DFT results

magnesium zinc oxide MgZnO2 (space group R3m), (0001) biaxial strain, ε = +1.6%; PBE+D3; total energy per atom referenced to zero strain: 4.818 meV per atom; average in-plane normal stress (+ tensile, − compressive): 3.851 GPa
Ta-Cu compound TaCu (space group P4/nmm); r2SCAN; DOS within ~0.2 eV of E_F: 0.879 states/eV per atom; average Fermi velocity: 3.314 10⁵ m/s; energy per atom referenced to the CuPt-type structure: -154.9 meV per atom